DFT results

Crystal	System	Functional	Remark	BE(Hf 4f7/2) relative to E_vac of the surface prior to adsorption (single-line experimental calibration) [eV]
amorphous HfO2 with 6.7 F per nm²	surface Hf atom (bonded to 5 O and F, and to Cl of the adsorbate; 3.4 Å below the adsorbate-free surface's top heavy atom) beside intact adsorbed SiMe3Cl, coverage 0.84 per nm²	r²SCAN ΔSCF on r²SCAN+rVV10 geometries	its lab check passed, but had no case like this; one small patch, and a learned potential made the glass; the surface is metastable, as it has a lower form; its calibration, in a metal, may not carry over; less sure for a transition metal in a compound	22.58